Computed values

Task: estimate the r2SCAN meta-GGA result for monoclinic Na₃Mn₂BiO₆ (space group C2/m, #12) (15 GPa).
Answer: largest on-site spin moment 3.604 μB

Task: estimate the DFT (PBEsol) result for monoclinic In₂VF₆ (space group C2/m, #12).
Answer: largest on-site spin moment 1.059 μB

Task: estimate the HSE06 hybrid DFT result for tetragonal Cs₂RuCl₅Br (space group I4mm, #107) (uniaxial strain ε = -1.5% along [100]).
Answer: largest on-site spin moment 1.655 μB

Task: estimate the r2SCAN meta-GGA result for Y6IrO12 (space group R-3) (+4.5% uniaxial strain along [0001], other dimensions held).
Answer: largest on-site spin moment 1.682 μB, strain-induced change in total energy 18.46 meV/atom and applied uniaxial stress (σ > 0 for tension) 9.292 GPa